B3LYP gives ZB indium monoarsenide a formation energy of -0.39 eV/atom. Measurements on it find a formation enthalpy of -58.6 kJ/mol, or -0.304 eV/atom (298 K).